Simulation summary

Calculations on Tl3AcOs2O9 (space group P-3m1) with DFT (r2SCAN) yield a Tl 6s electron count per atom (filled states) of 1.7, a mean energy of the filled thallium 6s states measured from the Fermi level of -4.10 eV, a Tl 6p electron count per atom (filled states) of 0.5, a mean energy of the filled thallium 6p states measured from the Fermi level of -3.93 eV, an Ac 6d electron count per atom (filled states) of 1.3 and a mean energy of the filled actinium 6d states measured from the Fermi level of -4.78 eV.